Formula & Symmetry & Case & Functional & Result \\
\hline
InBa2SbP & P21/m, #11 & 0.5 GPa & r2SCAN meta-GGA & DOS within ~0.2 eV of EF 0.452 states/eV per atom \\
vanadium disulfide & P42/mnm, #136 & [001], [110] shear strain component = +2.25% & DFT-LDA & DOS within ~0.2 eV of EF 0.869 states/eV per atom \\
2H-niobium disulfide & - & (0001) plane strained biaxially by +2.25%, remaining dimensions unchanged & r2SCAN+D3(BJ) & DOS within ~0.2 eV of EF 0.980 states/eV per atom; total energy per atom referenced to zero strain 14.28 meV atom⁻¹; average of the two in-plane principal stresses (tension taken as positive) 5.309 GPa \\
Y3Zn2Ga & P-3m1 & - & rev-vdW-DF2 & DOS within ~0.2 eV of EF 0.920 states/eV per atom \\
Ni3AgSn3 & Cm & - & HSE06 hybrid DFT & DOS within ~0.2 eV of EF 0.362 states/eV per atom \\
CuAg2NiO4 & P2/m, #10 & -1% isotropic strain within the (001) plane & GGA-PBEsol & DOS within ~0.2 eV of EF 0.554 states/eV per atom; spin polarization near EF -19.64 %; highest spin moment of any atom 0.517 μB \\
Ag2Au4Y & I4/mmm, #139 & -1% isotropic strain within the (001) plane & vdW-DF2 & DOS within ~0.2 eV of EF 0.487 states/eV per atom \\
Pt2S3Te & P3m1 & - & r2SCAN+D3(BJ) & DOS within ~0.2 eV of EF 0.130 states/eV per atom; Hill shear modulus 32.10 GPa; modulus of elasticity (Hill average) 78.50 GPa; elastic stiffness coefficient c11 185.0 GPa; elastic stiffness coefficient c12 54.50 GPa; elastic stiffness coefficient c13 29.19 GPa \\